First-principles data

| Compound | Symmetry | System | Theory | Remark | Result |
|---|---|---|---|---|---|
| a shorted capacitor of polar (Pca21) ZrO2 (111) between Ru(0001) electrodes | - | 6 cation planes thick, hcp Ru strained to fit the film, abrupt single-domain model, polarization counted from cubic fluorite, with 1/2 H added for each outermost cation at its top interface, polarized toward the top interface | RPBE on r2SCAN+rVV10 geometries | not checked against measurements | normal component of the electric field within the film (negative if directed against the polarisation) 0.6 MV/cm |
| glassy Ga2O3 | - | O atom (bonded to 3 Ga; 3.56 Å from the defect) at interstitial H (charge +1; as a hydroxyl; nearest metals Ga at 2.3 Å, Ga at 2.6 Å, Ga at 2.7 Å, Ga at 2.7 Å and Ga at 2.9 Å) | r2SCAN | such values missed their lab check; a learned potential made the glass | ¹⁷O quadrupolar coupling constant C_Q 4.45 MHz; η (EFG) 0.36 |
| ordered Hf0.5Zr0.5O2 | P-1 | point defect Si_O, ordered alloy, 2i site coordinated by 1 Hf, 2 Zr and 1 O, mean distance 2.20 Å | r2SCAN | this charge state isn't settled | Q_Bader(Si), q = -4 -1.44 e |
| amorphous In-Ga oxide (In:Ga = 3:1) | - | O atom (bonded to 4 In; 3.90 Å from the defect) at interstitial H (charge -1; as a hydroxyl; nearest metals In at 2.5 Å, In at 2.5 Å, In at 2.6 Å, In at 2.8 Å and In at 3.2 Å) | r2SCAN | not checked against measurements; a learned potential made the glass; metals trap two of the electrons, and in HSE06 such forms are almost never as stable as charge +1; includes a lasting rearrangement of the glass; without the cell's charged background, about 0.2 eV higher per unit of positive charge; with the core hole its sign may differ | initial-state O 1s core-level shift (CLS) from the mean O binding energy in the defect-free film -0.09 eV; defect-induced initial-state shift in the O 1s binding energy of the same atom -0.33 eV |
| indium zinc oxide (amorphous, 2 In per 1 Zn) | - | In atom (bonded to 6 O at 2.11 to 2.27 Å), quenched structure 4, no defects | HSE06 on r2SCAN geometries | such values missed their lab check, which had only other elements; a learned potential made the glass | C_Q(¹¹⁵In) 181 MHz |
| gaseous Sn(OtBu) | - | name: (tert-butoxo)tin | binary-encounter-Bethe (BEB) theory on G0W0 levels//ωB97X-D3(BJ) | not checked against measurements | total electron-impact ionization cross section at 50 eV 17.6 Å²; total electron-impact ionization cross section at 70 eV 18.2 Å²; total electron-impact ionization cross section at 100 eV 17.4 Å²; total electron-impact ionization cross section at 200 eV 13.5 Å²; total electron-impact ionization cross section at 500 eV 7.82 Å²; total electron-impact ionization cross section at 1000 eV 4.71 Å² |
| the aqueous cleavage of the Si-O bond of Si(OH)3-OGa(OH)2(H2O) (a cluster model of a silicate of Ga) by HF with H3O⁺ | - | 3 further explicit waters, etchant at 1 mol/L, its parts already together, associative path | ωB97M-V/SMD//B3LYP-D4 | this method missed its lab check; the metal has fewer neighbors than in many solids, so may react far more easily than its film; the metal may hold too few waters; forms with a further bridge, which can be much lower, were left out | log10 of the pseudo-first-order Eyring rate constant per bond in s⁻¹ at 25 °C and 1 mol/L preassociated etchant 2.9 |
| interstitial H near the interface of amorphous SiO2 on β-Ga2O3(010) | - | 0.6 Å into the amorphous SiO2 from interface 2, bonded to 1 O at charge +1, bonded to 1 Ga at charge -1, Fermi level at the VBM of β-Ga2O3, against H2 molecules | HSE06 | one site in one model; not checked against measurements | defect formation energy in charge state +1 -4.35 eV; defect formation energy in charge state 0 1.94 eV; defect formation energy in charge state -1 3.69 eV |
| hydroxylated α-Al2O3(0001), with 15.3 bridging OH per nm² | - | surface O atom (bonded to H and 2 Al, and to Al of the adsorbate; donating 2 H bonds to O; 0.1 Å above the adsorbate-free surface's top heavy atom) beside intact adsorbed Al(OiPr)3, coverage 0.73 per nm² | HSE06 ΔSCF on r2SCAN+rVV10 geometries | its lab check passed, but had no case like this | O 1s core ionization energy (relative to the vacuum level of the surface with no adsorbate, calibrated using one experimental peak) 536.69 eV; O 1s core-level shift with respect to the substrate line 2.53 eV |
| indium gallium oxide (amorphous, 1 In per 2 Ga) | - | In atom (bonded to 5 O; to 6 O without the defect; 2.68 Å from the defect) at an O vacancy holding one H (charge +1; as H on metal; the missing O was bonded to 3 In and 1 Ga; nearest metals Ga at 1.9 Å, In at 2.1 Å, In at 2.3 Å, In at 2.7 Å and In at 3.6 Å) | r2SCAN | not checked against measurements; a learned potential made the glass; without the cell's charged background, about 0.2 eV higher per unit of positive charge; with the core hole its sign may differ | initial-state In 1s core-level shift (CLS) from the mean In binding energy in the defect-free film 0.08 eV; defect-induced initial-state shift in the In 1s binding energy of the same atom -0.18 eV |
| a Si vacancy with added 2 H near the interface of SiO2 on Si0.75Ge0.25(001) strained to Si | - | 3.5 Å into the Si0.75Ge0.25 from interface 1 | r2SCAN | one site in one model; the same calculation in HSE06 missed its lab check | thermodynamic charge transition level ε(0/-1) referenced to the Si0.75Ge0.25 valence band maximum 0.36 eV |
| trivalent Si center back-bonded to two Si atoms and one O atom near the Si(001)/Al2O3 interface | - | 0.6 Å into the Si from interface 2, the lower (001) face of Si against Al2O3, total charge 0, reaction: Si• + HCl → Si-Cl + H | RPBE | one path at one site in one model; the released atom ends up bonded, not free; an end point may not be fully relaxed; more than one step, with one saddle converged; the path dips below its end; not checked against measurements | activation energy for the reverse reaction, Ea,r 1.23 eV |
| baddeleyite-type HfO2 | - | Si_Hf-V_O complex, 3-fold Hf-coordinated O site, mean distance 2.08 Å, total magnetic moment 0 μB for q = +2 and 1 μB for q = +1 | HISS | one charge is never the lowest (negative U); from an extrapolated curve; such barriers missed their lab check, and real ones can be far lower | classical electron trapping barrier from configuration-coordinate potential energy curves, defect charge +2 before capture 0.02 eV |
| (100)-oriented Ge surface | Fd-3m | 19.9 Å thick slab, cleaved between atomic layers 1.42 Å apart, reconstructed in a 8.03 × 8.03 Å surface cell, Ge atom 1.61 Å below the topmost atom | r2SCAN | - | partial charge from Bader analysis -0.06 e; nearest-neighbor Ge-Ge distance 2.446 Å |
| Rh(Me-amd)(CO)2 adsorbed on Rh(111) precovered with 1.9 Me-amd per nm² | - | 1.57 nm² cell, Me-amd: N,N'-dimethylacetamidinate | RPBE//rev-vdW-DF2 | the same calculation in rev-vdW-DF2 missed its lab check on clean surfaces | ΔE_ads (negative for stable adsorption) -0.01 eV |
| amorphous In-Ga-Zn oxide (In:Ga:Zn = 1:4:1) | - | O atom (bonded to 1 In and 2 Ga at 1.82 to 2.10 Å) (the lower in coupling of 2 such), defect-free, quenched sample 4 | HSE06 on r2SCAN geometries | such values missed their lab check; a learned potential made the glass | ¹⁷O quadrupolar coupling constant C_Q 4.52 MHz |